When the gas-phase reaction Rh(C5H4CH3)(C6H8) + HCOOH → Rh(HCOO)(C6H8) + C5H5CH3 (MeCpH: 1-methylcyclopentadiene, chd: 1,3-cyclohexadiene) is calculated with ωB97X-D3(BJ), the activation entropy ΔS‡ at 298 K and 1 bar for the singlet pathway from isolated reactants is -170.0 J/(mol K) and the change in zero-point energy on going from the free reactants to the singlet transition state is -12.3 kJ mol⁻¹.
When the gas-phase oxidative addition MoHCp(CO)2 + SiH2Cl2 → MoH(SiH2Cl)CpCl(CO)2 is calculated with ωB97X-D3(BJ), the activation entropy ΔS‡ at 298 K and 1 bar for the singlet pathway from isolated reactants is -190.1 J/(mol K) and the change in zero-point energy on going from the free reactants to the singlet transition state is 6.5 kJ mol⁻¹.
When the gas-phase abstraction Ir(EtCp)(CO)2 + OH → Ir(cyclo[C(CHCH3)CHCHCHCH])(CO)2 + H2O is calculated with ωB97X-D3(BJ), the molar activation entropy from infinitely separated reactants along the doublet reaction path at 1 bar and 298 K is -144.1 J/(mol K) and the ZPE correction to the doublet barrier height measured from the isolated reactants is -3.2 kJ mol⁻¹.
We ran ωB97X-D3(BJ) on the gas-phase ligand exchange Mo(CH2CHCH2)Cp(CO)2 + SiH2Cl2 → MoHCp(CO)2 + SiHCl2CH2CHCH2 and found that its activation entropy ΔS‡ at 298 K and 1 bar for the singlet pathway from isolated reactants is -187.7 J/(mol K) and its change in zero-point energy on going from the free reactants to the singlet transition state is 2.2 kJ mol⁻¹.
When the gas-phase protolysis TaBr3Cl2 + HCl → TaBr2Cl3 + HBr is calculated with ωB97X-D3(BJ), the activation entropy ΔS‡ at 298 K and 1 bar for the singlet pathway from isolated reactants is -142.8 J/(mol K) and the change in zero-point energy on going from the free reactants to the singlet transition state is -3.3 kJ mol⁻¹.
When the gas-phase Hhfac-elimination reaction Rh(hfac)(CO)2 + HI → RhI(CO)2 + Hhfac (Hhfac: hexafluoroacetylacetone (enol), hfac: hexafluoroacetylacetonate) is calculated with ωB97X-D3(BJ), the activation entropy ΔS‡ at 298 K and 1 bar for the singlet pathway from isolated reactants is -125.5 J/(mol K) and the change in zero-point energy on going from the free reactants to the singlet transition state is -1.4 kJ mol⁻¹.
When the gas-phase abstraction Si(CH3)3(N(CH3)2) + Cl → Si(CH2)(CH3)2(N(CH3)2) + HCl is calculated with ωB97X-D3(BJ), the molar activation entropy from infinitely separated reactants along the doublet reaction path at 1 bar and 298 K is -122.0 J/(mol K) and the ZPE correction to the doublet barrier height measured from the isolated reactants is -17.5 kJ mol⁻¹.
When gas-phase ligand exchange between GeH(CH2CH3)3 and Zn(C2H5)2 to form Ge(CH2CH3)4 and ZnH(C2H5) is calculated with ωB97X-D3(BJ), the activation entropy ΔS‡ at 298 K and 1 bar for the singlet pathway from isolated reactants is -201.9 J/(mol K) and the change in zero-point energy on going from the free reactants to the singlet transition state is 1.1 kJ mol⁻¹.
When the reaction WOF4 + CH3CH(CH3)OH → WO(CH3CH(CH3)O)F3 + HF in the gas phase is calculated with ωB97X-D3(BJ), the activation entropy ΔS‡ at 298 K and 1 bar for the singlet pathway from isolated reactants is -177.2 J/(mol K) and the change in zero-point energy on going from the free reactants to the singlet transition state is -4.9 kJ mol⁻¹.
When the gas-phase protolysis AlF3 + HBr → AlBrF2 + HF is calculated with ωB97X-D3(BJ), the activation entropy ΔS‡ at 298 K and 1 bar for the singlet pathway from isolated reactants is -134.0 J/(mol K) and the change in zero-point energy on going from the free reactants to the singlet transition state is 0.6 kJ mol⁻¹.
We ran ωB97X-D3(BJ) on the protonolysis reaction HfI4(g) + CH3SH(g) → Hf(CH3S)I3(g) + HI(g) and found that its activation entropy ΔS‡ at 298 K and 1 bar for the singlet pathway from isolated reactants is -150.7 J/(mol K) and its change in zero-point energy on going from the free reactants to the singlet transition state is -5.7 kJ mol⁻¹.